{"compound": "lithium fluoride", "space_group": "Fm-3m", "system": "cleavage fracture on (211) planes, cleavage across an interplanar gap of 0.81 Å, exposing Li and F atoms on each side", "method": "PBEsol on rescaled r2SCAN geometries", "remark": "not checked against measurements", "ideal work of separation W_sep to create two unrelaxed surfaces [J/m²]": 3.82, "maximum traction under rigid separation (estimated at the r2SCAN peak-traction opening) [GPa]": 19.7}
{"compound": "fcc Ir(111) / melt-quenched Ti3SiN4 (≈ 10 Å) / fcc Ir(111) trilayer", "system": "lowest-energy of 3 small samples, listed bottom to top, close-packed rows parallel, both leads aligned", "method": "GGA-PBEsol", "remark": "the same calculation in r2SCAN missed its lab check; a learned potential made the glass; the film has at least partly crystallized", "rigid work of separation at the weakest rigid cut [J/m²]": 4.32, "relaxed W_sep at the weakest rigid cut [J/m²]": 4.15, "rigid W_sep between the lower Ir and the Ti3SiN4 [J/m²]": 5.46, "unrelaxed separation work between the Ti3SiN4 and the overlying Ir [J/m²]": 4.67}
{"compound": "TiSi2", "space_group": "Fddd", "system": "cleavage on the (111) plane, C54 structure, axes b < a < c, cut between atomic planes 0.93 Å apart, with Si outermost on both sides", "method": "PBEsol on rescaled r2SCAN geometries", "remark": "not checked against measurements; may be of another magnetic state", "ideal work of separation W_sep to create two unrelaxed surfaces [J/m²]": 4.76, "maximum traction under rigid separation (estimated at the r2SCAN peak-traction opening) [GPa]": 30.7}